DFT results

- free-standing HfO2 slab (parent phase: tetragonal P42/nmc, orientation: (101), cation layers: 6), indexed on a 3.6 × 3.6 × 5.2 Å cell, bare, doped with 2 N for O and 1 O vacancy per 45 Å² cell, dopants in the middle layers: r2SCAN+rVV10 (remark: not checked against measurements; the doped film is only metastable) solution energy (taking up NH3 and giving off H2O) 2.997 eV per N, magnitude of the change on doping in the vacuum-level step 0.34 eV